{"compound": "α-cristobalite SiO2(101) surface with 4.9 single silanol groups per nm²", "system": "O atom (in C8H24N4O3Ta; bonded to C, O and Ta) of the adsorbed product of the step O-Ta(NMe2)4* + O3 → O-Ta(NMe2)3(NMeCH2-OOOH)* (earlier: Ta(NMe2)5 binds at O-H and loses NMe2 as HNMe2), coverage 0.61 per nm²", "method": "HSE06 ΔSCF on r2SCAN+rVV10 geometries", "remark": "its lab check passed, but had no case like this; the product may have lower forms; less sure, as electrons probably drifted into a level that the hole pulls down", "core-level O 1s binding energy (from the vacuum level of the adsorbate-free surface, calibrated to one measured line) [eV]": 539.04, "core-level O 1s binding-energy shift (relative to the substrate's own line) [eV]": 1.08}
{"compound": "hydroxylated monoclinic HfO2 (-111) facet with 2.3 terminal OH and 2.3 μ-OH groups per nm²", "system": "surface O atom (bonded to 2 Hf, and to Si of the adsorbate; 0.6 Å below the adsorbate-free surface's top heavy atom) beside reacted SiI4 (split into I3Si (on Hf and O) and I (on Hf)), coverage 0.76 per nm²", "method": "HSE06 ΔSCF on r2SCAN+rVV10 geometries", "remark": "its lab check passed, but had no case like this; other products may be lower", "core-level O 1s binding energy (from the vacuum level of the adsorbate-free surface, calibrated to one measured line) [eV]": 536.54, "core-level O 1s binding-energy shift (relative to the substrate's own line) [eV]": 1.34}